When VHfTaS$_6$ (P3m1, no. 156) (ε = +2% along [1-100], all other strain components zero) is calculated with PBE+D3(BJ), the mean nearest-neighbour distance is 2.456 Å, the minimum first-shell coordination distance d$_{min}$ of V is 2.388 Å and the longest V–neighbour distance in the first coordination sphere is 2.412 Å.
We ran PBE+SOC on PdPTe (Cm) and found that its electronic density of states near the Fermi level (within about 0.2 eV) is 0.438 states/eV per atom and its mean magnitude of the group velocity on the Fermi surface is 7.289 10⁵ m/s.
We ran DFT (LDA) on ordered Hf$_{0.25}$Zr$_{0.75}$S$_2$ (C2/m, no. 12) and found that its E$_f$ is -1.6 eV per atom.
We ran MACE-MPA-0 (machine-learned potential) on Fe$_4$Co$_3$Pt (Cmmm, no. 65) (-1% uniaxial strain parallel to [010]) and found that its elastic strain energy is 0.407 meV/atom and its uniaxial stress (tension positive) is -1.072 GPa.
When a sheet of Ga3As3H2 (on the lattice of Ga3P3H2) is calculated with DFT-PBE (remark: doubtful), the electron affinity is 2.0 eV.
When TiWCo$_4$ (F-43m, no. 216) is calculated with PET-OMat-S (machine-learned potential), the frequency of the lowest Γ-point optical mode (negative values denote imaginary frequencies) is -81.34 cm^-1.
When Ag$_2$GaVTe$_4$ (I-4, no. 82) is calculated with BLYP, the total magnetic moment per atom is 0.2 Bohr magnetons per atom.
We ran DFT-r2SCAN on ordered Ta$_{0.5}$Nb$_{0.5}$Ir (P4/mmm, no. 123) (under biaxial strain of -0.8% in the (001) plane) and found that its volume is 16 Å3/atom.
When ordered Sn$_{0.1}$Si$_{0.4}$Ge$_{0.5}$ (Imm2, no. 44) is calculated with DFT-PBE, the a-axis lattice constant is 4.036 Å, the unit-cell parameter b is 20.20 Å, the c is 5.712 Å, the mass per unit volume is 4.238 g/cc, the mean nearest-neighbour distance is 2.442 Å and the minimum first-shell coordination distance d$_{min}$ of Si is 2.419 Å.
When Ga3AlN3P (P3m1) is calculated with PET-OMAD-S (machine-learned potential), the E$_f$ is -0.5 eV per atom.
When SnSiO4 (P21/c) (-2.4% biaxial strain in the (001) plane) is calculated with PET-OMAD-S (machine-learned potential), the elastic strain energy is 15.00 meV/atom and the average in-plane stress (tensile positive) is -10.59 GPa.
When CuF2 (Pbca) (-0.5% uniaxial strain along [100]) is calculated with r²SCAN+D3(BJ), the theoretical min. direct gap is 1.780 eV.